When an isolated pair of neutral Ag and Pt atoms (lowest electronic state found, relative to the separate atoms) is calculated with scalar-relativistic LDA (remark: not checked against measurements; lacks spin-orbit coupling, which matters here), the interaction potential at an internuclear distance of 1.8 Å is 4.194 eV, the interaction potential at an internuclear distance of 2 Å is -0.684 eV, the interaction potential at an internuclear distance of 2.2 Å is -2.461 eV and the interaction potential at an internuclear distance of 2.4 Å is -2.912 eV.
When a free pair of neutral aluminum and technetium atoms (lowest-energy electronic solution found, vs. two non-interacting atoms) is calculated with scalar-relativistic CCSD(T) (remark: not checked against measurements), the interaction potential at an internuclear distance of 2.2 Å is -1.272 eV.
When a free pair of neutral magnesium and argon atoms (lowest-energy electronic solution found, vs. two non-interacting atoms) is calculated with scalar-relativistic PBE0 (remark: not checked against measurements), the interaction potential at an internuclear distance of 0.4 Å is 1054.5 eV, the interaction potential at an internuclear distance of 0.45 Å is 784.4 eV, the interaction potential at an internuclear distance of 0.5 Å is 579.2 eV, the interaction potential at an internuclear distance of 0.6 Å is 332.3 eV, the interaction potential at an internuclear distance of 0.7 Å is 205.2 eV and the interaction potential at an internuclear distance of 0.8 Å is 135.5 eV.
When a free pair of neutral argon and tin atoms (lowest-energy electronic solution found, vs. two non-interacting atoms) is calculated with scalar-relativistic r²SCAN (remark: not checked against measurements), the interaction potential at an internuclear distance of 2 Å is 3.457 eV, the interaction potential at an internuclear distance of 2.2 Å is 1.551 eV, the interaction potential at an internuclear distance of 2.4 Å is 0.650 eV, the interaction potential at an internuclear distance of 2.6 Å is 0.232 eV, the interaction potential at an internuclear distance of 2.8 Å is 0.046 eV and the interaction potential at an internuclear distance of 3 Å is -0.027 eV.
We ran scalar-relativistic LDA on a free pair of neutral magnesium and chromium atoms (lowest-energy electronic solution found, vs. two non-interacting atoms) (remark: not checked against measurements) and found that its interaction potential at an internuclear distance of 0.15 Å is 9981.8 eV, its interaction potential at an internuclear distance of 0.2 Å is 5689.6 eV, its interaction potential at an internuclear distance of 0.25 Å is 3579.0 eV, its interaction potential at an internuclear distance of 0.3 Å is 2434.1 eV, its interaction potential at an internuclear distance of 0.35 Å is 1677.2 eV and its interaction potential at an internuclear distance of 0.4 Å is 1161.8 eV.
When an isolated pair of neutral Sb and Pt atoms (lowest electronic state found, relative to the separate atoms) is calculated with scalar-relativistic MP2 (remark: not checked against measurements; lacks spin-orbit coupling, which matters here), the interaction potential at an internuclear distance of 1.2 Å is 133.6 eV, the interaction potential at an internuclear distance of 1.3 Å is 84.72 eV, the interaction potential at an internuclear distance of 1.4 Å is 53.04 eV, the interaction potential at an internuclear distance of 1.5 Å is 31.99 eV, the interaction potential at an internuclear distance of 1.6 Å is 18.36 eV and the interaction potential at an internuclear distance of 1.8 Å is 3.947 eV.
When a free pair of neutral rubidium and osmium atoms (lowest-energy electronic solution found, vs. two non-interacting atoms) is calculated with scalar-relativistic Hartree-Fock (remark: not checked against measurements), the interaction potential at an internuclear distance of 0.8 Å is 601.3 eV, the interaction potential at an internuclear distance of 0.9 Å is 372.9 eV and the interaction potential at an internuclear distance of 1 Å is 235.3 eV.
We ran scalar-relativistic PBE0 on an isolated pair of neutral Mg and Br atoms (lowest electronic state found, relative to the separate atoms) (remark: not checked against measurements) and found that its interaction potential at an internuclear distance of 0.2 Å is 8037.0 eV, its interaction potential at an internuclear distance of 0.25 Å is 5045.5 eV, its interaction potential at an internuclear distance of 0.3 Å is 3301.7 eV, its interaction potential at an internuclear distance of 0.35 Å is 2241.0 eV, its interaction potential at an internuclear distance of 0.4 Å is 1579.1 eV and its interaction potential at an internuclear distance of 0.45 Å is 1153.2 eV.